Computed values

Calculations on the initial uptake of bis(hexafluoroacetylacetonato)copper with no inhibitor on bare Cu(111) surface relative to amorphous SiO2 with 4.1 OH nm⁻² (precursor at 10 Pa) with transition-state theory on optB88-vdW//r2SCAN+rVV10 (no better than guessing on published processes) (remark: r2SCAN+rVV10 missed its lab check on sticking probabilities; first steps on ideal surfaces, not a film's selectivity; one patch of a glass that a learned potential made; the limits are for a further step that takes 1 s or no time; the slab has a lower form; this approach missed its lab check on selectivity; uptake on Cu(111) may be too high) yield a lower limit of the common logarithm of the Cu(111)-to-SiO2 uptake-rate ratio at 150 °C of 0.0, a lower limit of the common logarithm of the Cu(111)-to-SiO2 uptake-rate ratio at 350 °C of 0.1, an upper limit of log10(R_Cu(111)/R_SiO2) for uptake at 150 °C of 1.0 and an upper limit of log10(R_Cu(111)/R_SiO2) for uptake at 350 °C of 1.8.
Calculations on the reaction N-H* + Mo(PhEt)2 → N-Mo(PhEt)(PhEt·H)* (Mo(PhEt)2 = bis(ethylbenzene)molybdenum) on amorphous Si2N2O (1.7 NH2/nm², 3.4 OH/nm², 3.4 NH/nm²) (1.18 nm² cell, gas at 10 Pa) with transition-state theory on r2SCAN+rVV10 (remark: this method missed its lab check on sticking probabilities; a lower path may exist; crowded by its periodic images; its edge-sharing tetrahedra may be unusually reactive; one patch of a glass that a learned potential made; the slab has a lower form; with estimated vibrations) yield a log10 of the pre-exponential factor for the reaction from the adsorbed state in s⁻¹ at 250 °C of 12.0 and a common logarithm of the forward reaction rate coefficient (per second, from the adsorbed state) at 250 °C of -9.1.
Calculations on the reaction O-H* + Mo(NtBu)2(NMe2)2 → O-Mo(NtBu)2(NMe2)* + HNMe2 (with further changes of bonds; Mo(NtBu)2(NMe2)2 = bis(tert-butylimido)bis(dimethylamido)molybdenum) on H/O/TiN(111) with a full O layer on the next-layer N sites and an H:O ratio of 1:3, H sitting on O (1.62 nm² cell, gas at 10 Pa) with transition-state theory on optB88-vdW//r2SCAN+rVV10 (remark: r2SCAN+rVV10 missed its lab check on sticking probabilities; an upper limit; no saddle was found) yield a log10 of the reactive sticking coefficient at 250 °C of 0.0.
Calculations on the reaction O-[C3H9Si]* + HfCl4 → O-HfCl3* + [C3H9Si]Cl at a full inhibitor layer of (dimethylamino)trimethylsilane (bound by SiMe3(NMe2) + H* → SiC3H9* + C2H7N; 3.0 per nm²) on monoclinic ZrO2(-111), hydroxylated (4.5 bridging OH per nm²) (1.33 nm² cell, gas at 10 Pa) with transition-state theory on HSE06-D3(BJ)//r2SCAN+rVV10 (remark: not checked against measurements; from a constrained structure, not a true saddle; the top may be a constrained point on the way into the layer; with estimated vibrations) yield an activation energy of the reaction from the adsorbed state, from the local Arrhenius slope at 250 °C of 0.78 eV, a common logarithm of the forward reaction rate coefficient (per second, from the adsorbed state) at 250 °C of 3.0 and a log10 of the reactive sticking coefficient at 250 °C of -10.0.
With transition-state theory on optB88-vdW//r2SCAN+rVV10, we obtain for the reaction RuO4 → RuO3* + O* at a full inhibitor layer of (dimethylamino)dimethyl(octyl)silane (bound by SiMe2(nOct)(NMe2) → SiC12H28N* + ½ H2; 1.9 per nm²) on bare Ru(0001) (1.57 nm² cell, gas at 10 Pa) (remark: not checked against measurements; an unconfirmed saddle; its electronic state is in doubt; with estimated vibrations) a log10 of the rate constant of the reverse reaction in s⁻¹ at 250 °C of 11.7.
With HSE06-D3(BJ)//r2SCAN+rVV10, we obtain for the reaction O-H* + Hf(MeCp)2Me2 → O-Hf(MeCp)Me2* + MeCpH (Hf(MeCp)2Me2 = dimethylbis(methylcyclopentadienyl)hafnium) at a full inhibitor layer of acetylacetone (enol) (bound by Hacac + OH* → C5H7O2* + H2O; 3.3 per nm²) on a-HfO2 with an OH site density of 6.7 sites/nm² (1.19 nm² cell) (remark: not checked against measurements; from a constrained structure, not a true saddle; one patch of a glass that a learned potential made) an apparent activation energy relative to the separated reactants of 4.16 eV, a transition-state energy relative to the adsorbed state of 4.94 eV and a TS energy on the inhibited surface relative to that on the uninhibited surface, each at its best site of 4.32 eV.
Calculations on Co(CO)3(NO) adsorbed on a full inhibitor layer of aniline (bound by aniline → C6H6N* + ½ H2; 5.4 per nm²), less one molecule per cell, on bare Cu(111) (1.48 nm² cell) with optB88-vdW//r2SCAN+rVV10 (remark: not checked against measurements) yield a molecular E_ads, negative for exothermic adsorption of -0.39 eV.
With rev-vdW-DF2//r2SCAN+rVV10, we obtain for the reaction MoH(C5H5)2* + H2 → MoH2(C5H5)2* + H* (with that H on an atom that held the fragment, and then MoC10H12 leaves to the gas) on product state of O-H* + MoCp2H2 → O-MoH(C5H5)2* + H2 on a-TiO2 at 4.1 OH nm⁻² (1.46 nm² cell) (remark: not checked against measurements; one patch of a glass that a learned potential made) a reaction energy from the separated reactants to the adsorbed products of -0.71 eV, a ΔE_rxn (separated reactants → separated products) of 0.38 eV and an energy cost of desorbing the volatile by-product of 1.08 eV.